DFT results

With r2SCAN on r2SCAN+rVV10 geometries, we obtain for an unsupported 7-cation-layer slab model of the (0001) surface of α-Al2O3 (corundum, R-3c) (indexed on a 4.8 × 4.8 × 13.0 Å cell, 2×2 cell, bare, doped with 1 Y for Al per 78 Å² cell, dopants in the second cation layer) (remark: the same calculation in r2SCAN+rVV10 missed its lab check) a segregation energy from the film's middle (negative if favorable) of -0.166 eV per Y.